DFT results

Q: What does DFT-r2SCAN give for VPN3 (space group Amm2)?
A: The magnetisation is 0.17 T and the spin polarisation at Fermi level is 13 %.

Task: estimate the DFT-r2SCAN result for Zn₂₀Fe₂U (space group Fd3̄m).
Answer: magnetisation 0.050 T and spin polarisation at Fermi level 17 %

Task: estimate the DFT-r2SCAN result for Ba₄NaF₁₀ (space group C2/m).
Answer: magnetisation 0.042 T

Q: What does DFT-r2SCAN give for Rh₆Ni₅Mo (space group Cmmm)?
A: The magnetisation is 0.49 T and the spin polarisation at Fermi level is -45 %.

Task: estimate the r2SCAN+rVV10 result for C₆H₂₀CuN₄O₆ (space group P1̄).
Answer: magnetisation 0.040 T

Task: estimate the DFT-r2SCAN result for YScAs (space group I4/mmm).
Answer: magnetisation 0.23 T and spin polarisation at Fermi level -15 %

Task: estimate the r2SCAN+U result for Zn₂CeCsBr₈ (space group R3̄).
Answer: magnetisation 0.028 T

Q: What does DFT-r2SCAN give for La5InSi2 (space group I4/mcm)?
A: The magnetisation is 0.008 T and the spin polarisation at Fermi level is 45 %.